Task: estimate the LDA result for the (001) facet of rocksalt InN (18.6 Å film).
Answer: density of states N(E) averaged over approximately EF ± 0.2 eV 0.180 states/eV per atom

Q: What does GGA-PBE give for Ge3Si5W4 [Cm]?
A: The density of states N(E) averaged over approximately EF ± 0.4 eV is 0.177 states/eV per atom.

Q: What does GGA-PBE give for a sheet of Mo3Te4Se2?
A: The IP is 5.0 eV.

Q: What does r²SCAN give for a nanosheet of P2Pd3S8 [P-3m1] (3 layers)?
A: The orientationally averaged effective hole mass (harmonic average) is 1.215 m_e.

Q: What does GGA-PBE give for a (11-20)-oriented film of As2MgSn (about 9 Å thick (on the ordered crystal's own axes), with P for the outermost As)?
A: The CBM depth below vacuum is 4.5 eV.

Task: estimate the HSEsol result for Al2Ga2InN6Y [Cm] (remark: doubtful: it includes the strain energy of another functional's geometry).
Answer: E_mix (ref. InGaAlN3 and YGaAlN3, both Cm) 6.138 meV atom⁻¹

Q: What does r²SCAN give for the (001) facet of Cd2Ni3Sn2 [C2/m] (14.7 Å film)?
A: The density of states N(E) averaged over approximately EF ± 0.2 eV is 0.646 states/eV per atom.

Task: estimate the GGA-PBEsol result for the (100) facet of InN2Sc [C2/m] (4.8 Å film).
Answer: mean NN distance 2.095 Å, distance between the top and bottom atomic planes of the slab 3.198 Å and shortest interatomic distance d_min 2.043 Å

Q: What does PBE0 give for BiKRb2 [F-43m]?
A: The calculated bandgap is 1.3 eV.

Q: What does PW91 give for the (001) facet of NbO4Y [P2/c] (10.5 Å film)?
A: The CBM depth below vacuum is 3.6 eV.

Q: What does PBE+D3(BJ) give for a nanosheet of IOY [P4/nmm] (2 layers)?
A: The IP is 6.2 eV.

Q: What does MACE-MPA-0+D3(BJ) (machine-learned potential) give for Br5ClCs2Pb2 [I4/mmm]?
A: The ΔHf is -1.6 eV per atom.

Q: What does GGA-PBE give for CdHgTe3Zn [P3m1]?
A: The calculated HOMO-LUMO gap is 0.152 eV.

Q: What does r²SCAN give for Nb substituting for Ti in HfTiO4 [P21] (25% Nb)?
A: The calculated largest gap near EF is 2.972 eV and the calculated HOMO-LUMO gap is 0.000 eV.
As measured, HfTiO4 (orthorhombic, Pbcn) has an optical gap of 3.42 eV (film, annealed, indirect allowed transition, XPS Hf:Ti 0.38:0.62, optical absorption).

Task: estimate the PET-OMAD-S (machine-learned potential) result for AlAs3In4P2 [Cm].
Answer: ΔHf -0.2 eV per atom

Task: estimate the GGA-PBEsol result for a neutral Th vacancy (20-fold site) in Th2Ni17 [P63/mmc] (38-atom cell, Th-rich).
Answer: formation energy E_f 6.3 eV